Computed values

- a-InGaZnO₄ (cooling rate 270 K/ps), O vacancy (charge +1; the missing O was bonded to 2 In and 1 Ga; nearest metals In at 1.1 Å, In at 2.4 Å, Ga at 2.9 Å, Ga at 3.3 Å and Zn at 3.7 Å): HSE06 on r²SCAN geometries (remark: not checked against measurements; a learned potential made the glass; the structure isn't a minimum in HSE06; this form is never the stable one in HSE06) standard deviation of the complete electron paramagnetic resonance line shape from hyperfine coupling to indium, gallium and hydrogen nuclei 365.8 mT, second-moment width √M2 of the full In, Ga and H ESR hyperfine envelope omitting the nucleus with the largest share of M2 120.3 mT, spin PR (fraction of the ~170-atom supercell) 0.044